Simulation summary

clean Mo(110), band of the B-F stretch of F bonded to B (one mode per cell) at the reacting site before the step F* + BF2* → BF3 (earlier: BF3 dissociates at its bond to F), 1.1 nm² cell by rev-vdW-DF2 (remark: not checked against measurements) -> IR band intensity per simulation cell (electric field along the surface normal) 79 km/mol